DFT results

formula	space group	system	method	result
In2Ba3P4	#15	-	HSEsol	net spin moment 0.00 μB/atom
VCu3O4(31-2)	#15	on: cation	r2SCAN+U	cation-site H2O adsorption energy -1.09 eV; cation-site NH3 adsorption energy -1.54 eV; relative energy of adsorption ΔEad(H2O) − ΔEad(NH3) at a surface metal or metalloid ion 0.45 eV
Bi2Mg5Te2	#122	-	r2SCAN+rVV10	crystal density 4.59 g/cc; decomposition energy ΔEd (compound minus competing phases) 6 meV/atom; atomisation energy per atom 2.75 eV/atom
SnAlInCdN4	#82	-	r²SCAN	cell volume per atom 14.0 Å3/atom
GdSBr	#59	-	r2SCAN+rVV10	exfoliation energy (E_exf) 13.3 meV/Å^2; exfoliation energy E_exf (dispersion term omitted) 2 meV/Å^2
MgLi5NaTe4	#59	-	HSE	theoretical direct band gap 3.37 eV
pyrochlore Y2Ge2O7	-	-	PBE0	theoretical direct band gap 6.13 eV; crystal density 5.97 g/cc; decomposition energy ΔEd (compound minus competing phases) 11 meV/atom
Mo6ScMg2BiO24	#7	-	r²SCAN	cell volume per atom 17.1 Å3/atom
GaZrRu2(001)	#123	-	r²SCAN	surface energy per unit area 2.35 J/m²
InMg14LiSeS15	#99	-	derived from HSE06, and from the study of doping limits (r2SCAN, against HSE06's band edges)	separation of the n-type and p-type Fermi-level pinning energies 0.49 eV
Mg5Bi7Te16	#160	-	r2SCAN+rVV10	cell volume per atom 31.8 Å3/atom
GaI3	Cmc21	-	HSE	theoretical electronic band gap 3.22 eV